| crystal | space group | functional | L* value | colour parameter a* | b* coordinate in CIELAB colour space | chroma C* |
|---|---|---|---|---|---|---|
| Ti6MnAs2 | P-62m | DFT-r2SCAN | 78 | 3 | 4 | 5 |
| tetragonal Nb3B2 | P4/mbm | DFT-r2SCAN | 78 | 0.00 | 1 | 1 |
| monoclinic YPt2Sn | P21/m | DFT-r2SCAN | 79 | 0.00 | 4 | 4 |
| monoclinic ScMg2Ag8 | C2/m | DFT-r2SCAN | 86 | 1 | 1 | 1 |
| monoclinic Y4AsPTe2 | P2/m | r²SCAN+rVV10 | 58 | -1 | -5 | 5 |
| rhombohedral Pd3Zn3Si | R-3m | DFT-r2SCAN | 85 | 2 | 14 | 15 |
| orthorhombic HfPt5 | Cmmm | DFT-r2SCAN | 80 | -1 | 0.00 | 1 |
| tetragonal Y2Pd9Pt | P4/mmm | DFT-r2SCAN | 73 | 4 | -6 | 7 |
| orthorhombic Ti4AsN2 | Cmcm | DFT-r2SCAN | 80 | -1 | 6 | 6 |
| monoclinic Au2P3 | C2/m | DFT-r2SCAN | 73 | -1 | 0.00 | 1 |
| LaSc2O4 | Fd-3m | DFT-r2SCAN | 25 | -2 | -14 | 14 |
| orthorhombic Nb12Ga3Ge | Pmmm | DFT-r2SCAN | 81 | 1 | 4 | 4 |